First-principles data

crystal & space group & case & method & remark & result \\
\hline
freestanding ZnO thin film with (11$\bar{2}$0) orientation and 10 cation layers derived from the wurtzite structure (P63mc) & - & F substituted for O at 2 F per O, 1 O replaced per 29 Å² on each face & r2SCAN+rVV10 & not checked against measurements; the k-mesh can miss a band edge & average ionization potential of the two surfaces 6.62 eV; electron affinity χ (two-surface average) 5.11 eV; theoretical bandgap energy (counting any surface states) 1.51 eV \\
a-In$_{2}$O$_{3}$ & - & In atom (with a share of the trapped electrons; neighbours O at 2.11, 2.20, 2.21 and 2.22 Å; nearest metal In at 3.11 Å; 1.69 Å from the defect) at an O vacancy (charge 0; the missing O was bonded to 3 In; nearest metals In at 1.7 Å, In at 2.0 Å, In at 2.6 Å, In at 3.8 Å and In at 3.8 Å) & HSE06 ΔSCF on r2SCAN geometries & not checked against measurements; a learned potential made the glass; it may ionize in a larger cell & ΔBE(In 3d) relative to the In mean in the defect-free film -0.31 eV \\
indium gallium oxide (amorphous, 1 In per 1 Ga) & - & Ga atom (bonded to 4 O; 3.84 Å from the defect) at an O vacancy (charge 0; the missing O was bonded to 1 In and 2 Ga; nearest metals Ga at 1.7 Å, Ga at 1.7 Å, In at 2.5 Å, In at 2.9 Å and Ga at 3.2 Å) & r2SCAN & such values missed their lab check; a learned potential made the glass & ⁷¹Ga QCC (C_Q) -8.6 MHz; EFG tensor asymmetry 0.61 \\
low-density amorphous structure of InGaZnO$_{4}$ at 4.75 grams per cubic centimetre & - & O atom (bonded to 2 In and 1 Ga; 2.96 Å from the defect) at an O vacancy (charge 0; the missing O was bonded to 1 In, 1 Ga and 1 Zn; nearest metals In at 1.7 Å, Ga at 1.7 Å, Zn at 2.4 Å, Ga at 3.0 Å and Zn at 3.7 Å) & r2SCAN & such values missed their lab check; a learned potential made the glass & ¹⁷O quadrupolar coupling constant C_Q 4.83 MHz; EFG tensor asymmetry 0.53 \\
AlMe2Cl adsorbed on bare monoclinic HfO2(-111) & - & coverage 0.76 × 10¹⁴ cm⁻², molecular state & RPBE-D3//r2SCAN+rVV10 & not checked against measurements & adsorption energy relative to half a free dimethylaluminum chloride molecule, [AlMe2Cl]2 -1.74 eV \\
wurtzite AlN alloyed with Mg and Zr at 16.7% and 16.7% of the cation sites, respectively & - & (0001) film, equibiaxial strain +1%, one SQS realization, cell contents Al$_{32}$Mg$_{8}$Zr$_{8}$N$_{48}$ & r2SCAN+rVV10 & - & effective coordination number of nitrogen 3.8; mean bond distance of N to its bonded neighbours 1.951 Å \\
structurally reorganized variant of NH$_{2}$- and NH-bearing amorphous Si$_{3}$N$_{4}$ & - & one impact of a neutral 25 eV Ar atom, incident along the normal, on a line that passes 1.12 Å from N 4.2 Å below the top and 0.41 Å from Si 5.2 Å below the top, slab at 0 K & r2SCAN molecular dynamics & the total energy wasn't well conserved; one trajectory, not a mean; a learned potential made the glass & largest kinetic energy acquired by a recoiling Si atom of the target 1.58 eV; largest kinetic energy acquired by a recoiling N atom of the target 5.10 eV; largest kinetic energy acquired by a recoiling H atom of the target 0.24 eV \\
zinc-blende SiGe & F-43m & P on Ge's site next to a vacancy of Si, an ordered alloy, charge -2, spin 1/2, about Cs symmetry, nucleus: Si with 4 Ge at 2.41 to 2.47 Å, 2.47 Å from the atom with the most spin, mean of 2 alike & HSE06 & - & ∫(ρ↑ − ρ↓) dV over the atom's Voronoi cell 0.073 electrons; local s-channel spin population (PAW-sphere projection) 0.007 electrons; PAW-sphere p spin population of the atom 0.021 electrons; d-projected spin magnetization within the atom's PAW sphere 0.002 electrons \\
amorphous SiOCN with 11% H (modelled as Si40O40N18C10H14) & - & reaction Si-N + HCl → Si-Cl + H-N of one molecule with one Si-N bond, at one 1.81 Å bond picked as typical, with the attacked Si bonded to 2 O and 2 N, and the leaving N to 3 Si at angles of 106° and 127° to the bond & r2SCAN+rVV10 & barely checked against measurements; the glass is a bond-switching model; probably about 0.2 eV too low, to judge by coupled cluster on molecules & ΔE‡ (relative to the separated gas molecule and glass) 1.41 eV; transition-state energy above the molecule's lowest state beside the bond 1.49 eV \\
thermal ALD of RuAl on Al-terminated RuAl(100) from Ru(chd)(CO)3, then Al(N(CH3)2)3, then H2 & - & doses: 10 Pa for 2 s then 100 Pa for 10 s then 100 Pa for 10 s, with 5 s purges, chd: 1,3-cyclohexadiene & a mean-field microkinetic model on r2SCAN+rVV10//rev-vdW-DF2 (worse than guessing on published processes) & this model missed its lab check; growth from the precursor alone may be false; the model has no sink for the precursor's carbon, so any that stays limits growth; no growth of RuAl, with solid C favoured; that may be false, as this functional puts deposition too far uphill & net Al deposition per ALD cycle at 100 °C 0.00 atoms/nm²; net Ru deposition per ALD cycle at 100 °C 0.00 atoms/nm²; net Al deposition per ALD cycle at 200 °C 0.00 atoms/nm²; net Ru deposition per ALD cycle at 200 °C 0.00 atoms/nm² \\
near-interface Ge dangling bond backed by three Ge, GeO$_{2}$ on Ge(001) & - & 0.9 Å into the Ge from interface 1, total charge 0, reaction: Ge• + H2 → Ge-H + H & HISS & one path at one site in one model; not checked against measurements & initial-state energy on the reaction path, measured from the bare neutral dangling bond and isolated H$_{2}$ 0.11 eV; E$_{TS}$ − E(DB⁰) − E(H$_{2}$, gas) 1.51 eV; E$_{FS}$ relative to neutral DB + H$_{2}$(g) 1.44 eV; ΔE$_{rxn}$ (separated reactants → separated products) 1.37 eV \\
the gas-phase dissociative electron attachment e⁻ + Nb(NH2) → Nb⁻ + NH2 & - & - & ωB97M-V//ωB97X-D3(BJ) & not checked against measurements; an atom's spin-orbit lowering may be too small & reaction threshold energy from thermochemistry at 0 K 3.13 eV \\
elemental rhodium (Rh) & Fm$\bar{3}$m & substrate-free layer, 1.32 nm thick, parallel to the (111) plane, thickness of 6 atomic planes & r2SCAN & magnetic here, unlike the bulk, perhaps spuriously & geometry-optimised interlayer separation (layers 1 and 2 from the top) 2.157 Å; geometry-optimised interlayer separation (layers 2 and 3 from the top) 2.179 Å; geometry-optimised interlayer separation (layers 3 and 4 from the top) 2.213 Å \\
reaction TiCl$_{3}$(NCO)(g) + e⁻ → TiCl$_{3}$⁺(g) + NCO⁻(g) + e⁻ & - & - & r2SCAN-D4//ωB97X-D3(BJ) & not checked against measurements & reaction threshold energy from thermochemistry at 0 K 9.54 eV \\
amorphous In-Ga-Zn-O (In:Ga:Zn = 1:1:2) & - & O atom (bonded to 2 In, 1 Ga and 1 Zn; 2.68 Å from the defect) at interstitial H (charge +1; as a hydroxyl; nearest metals Ga at 2.3 Å, Zn at 2.4 Å, Zn at 2.5 Å, Zn at 2.6 Å and In at 3.1 Å) & r2SCAN & such values missed their lab check; a learned potential made the glass & ¹⁷O quadrupolar coupling constant C_Q 1.59 MHz; EFG tensor asymmetry 0.33 \\
a free-standing (0001) film of 8 cation layers cut from α (corundum, R-3c) Al2O3 & - & indexed on a 4.8 × 4.8 × 13.0 Å cell, with 1 × (O replaced by 2 F) on each face per 20 Å² cell & r2SCAN+rVV10 & the same calculation in HSE06 missed its lab check; the k-mesh can miss a band edge & ionization energy from the bulk VBM averaged over both surfaces 10.57 eV \\
the gas-phase dissociative electron attachment e⁻ + ZnMe(iBu) → ZnMe + iBu⁻ & - & - & B2GP-PLYP-D3(BJ)//ωB97X-D3(BJ) & not checked against measurements & reaction threshold energy from thermochemistry at 0 K 2.95 eV \\
gas-phase reaction WCl5 + Si(OCH3)(OSiH3)3 → W(CH3O)Cl4 + SiCl(OSiH3)3 & - & second reactant: a molecular model of a methoxy group; surface modeled: silica & r2SCAN-D4//ωB97X-D3(BJ) & not checked against measurements; strong spin-orbit coupling is left out & ΔH of reaction at 298 K -23.9 kJ mol⁻¹ \\
an isolated pair of neutral Fe and Y atoms & - & lowest electronic state found, relative to the separate atoms & scalar-relativistic r2SCAN & not checked against measurements & potential energy of interaction with the atoms 1.2 Å apart 33.06 eV; potential energy of interaction with the atoms 1.3 Å apart 18.23 eV; potential energy of interaction with the atoms 1.4 Å apart 9.277 eV; potential energy of interaction with the atoms 1.5 Å apart 4.082 eV; potential energy of interaction with the atoms 1.6 Å apart 1.269 eV; potential energy of interaction with the atoms 1.8 Å apart -1.299 eV \\
Cu(111)-supported Mn3 cluster & - & most stable configuration found, no reaction with the surface & r2SCAN+rVV10 & this method missed its lab check & −E$_{form}$ per atom of the adsorbed cluster, relative to isolated adatoms (positive = stable) 0.12 eV; detachment energy of one atom to an isolated adatom 0.35 eV; E$_{bind}$ per atom, free-atom reference (positive = stable) 2.82 eV \\
hydroxylated MgO(111) at a bridging OH density of 13.1 nm⁻² & - & reaction OH* + aniline → NHPh* + H2O (surface group's replacement), 0.91 nm² simulation cell & rev-vdW-DF2//r2SCAN+rVV10 & not checked against measurements; a lower path may exist; the product isn't quite the equation's & activation barrier relative to the adsorbed state 2.43 eV; ΔE‡ measured from the infinitely separated reactants 1.93 eV; reverse activation energy from the adsorbed products 0.18 eV \\
Mo adatom (on S face) on free-standing Janus 2H-MoSSe monolayer & - & - & dielectric-dependent range-separated hybrid r2SCAN & the same atoms are lower as another defect; a charge is only barely stable; such values missed their lab check & (1-/0) defect level above the top of the valence band 2.57 eV; (1-/0) defect level below the bottom of the conduction band 0.02 eV; ε(0/-1) − E$_{vac}$ -3.76 eV \\
Pca21-phase ZrO$_{2}$ doped with 6.25% Y and 3.12% Ti (cation-site basis) and containing 1.56% compensating O vacancies (O-site basis) & - & 0 GPa, one Zr$_{29}$Y$_{2}$TiO$_{63}$ quasirandom supercell, spatially uniform +P to −P switching, cross-plane oxygen motion through Pbcm & r2SCAN+rVV10 & this method missed its lab check; real films switch at far lower fields & E$_{c}$ (intrinsic, max. path slope, forward) 13.4 MV/cm; E$_{c}$ (intrinsic, max. path slope, backward) 14.4 MV/cm \\
Sc(Me-amd)Cp2 adsorbed on Al/Sc-terminated Al3Sc(111) & - & Me-amd: N,N'-dimethylacetamidinate & rev-vdW-DF2 & this method missed its lab check & binding energy to the surface (negative if bound) -1.25 eV; formation energy referenced to solid Sc and gas-phase CH$_{4}$, NH$_{3}$ and H$_{2}$ 11.18 eV \\